| Formula | Case | Functional | Remark | Average energy change of the reaction per molecule [eV] | ΔE_rxn for re-adsorbing the most weakly bound molecule [eV] |
|---|---|---|---|---|---|
| bare W(110) | full inhibitor layer of octylphosphonic acid (bound by OctPO3H2 → PC8H18O3* + ½ H2), 1.48 nm² cell, 5.4 molecules per nm² | rev-vdW-DF2//r2SCAN+rVV10 | r2SCAN+rVV10 missed its lab check on layers' densities and losses; its electronic state is in doubt | -2.91 | -2.52 |
| a-SiO₂ (4.1 OH/nm²) | full inhibitor layer of butanethiol (bound by BuSH + OH* → C4H9S* + H2O), lateral cell area 1.45 nm², 3.4 molecules per square nanometre | r2SCAN+rVV10 | this method missed its lab check on layers' densities and losses; one patch of a glass that a learned potential made; the full layer is unfavourable at 200 °C and 100 Pa; the slab has a lower form; this layer may not form | 0.38 | 0.73 |
| clean Ru(0001) surface | full inhibitor layer of methanethiol (bound by MeSH → CH3S* + ½ H2), lateral cell area 1.57 nm², 6.3 molecules per square nanometre | optB88-vdW//r2SCAN+rVV10 | r2SCAN+rVV10 missed its lab check on layers' densities and losses | -1.88 | -1.48 |
| clean TiN(100) | full inhibitor layer of aniline (bound by aniline → C6H6N* + ½ H2), lateral cell area 1.78 nm², 4.5 molecules per square nanometre | rev-vdW-DF2//r2SCAN+rVV10 | r2SCAN+rVV10 missed its lab check on layers' densities and losses; its electronic state is in doubt | -0.98 | -0.96 |
| a-HfO₂ (6.7 OH/nm²) | full inhibitor layer of hexafluoroacetylacetone (enol) (bound by Hhfac + OH* → C5HO2F6* + H2O), lateral cell area 1.19 nm², 2.5 molecules per square nanometre | optB88-vdW//r2SCAN+rVV10 | r2SCAN+rVV10 missed its lab check on layers' densities and losses; one patch of a glass that a learned potential made | -0.93 | -0.93 |
| bare Cu(110) | full inhibitor layer of aniline (bound by aniline → C6H6N* + ½ H2), 1.08 nm² cell, 3.7 molecules per nm² | optB88-vdW//r2SCAN+rVV10 | r2SCAN+rVV10 missed its lab check on layers' densities and losses | -0.99 | -1.13 |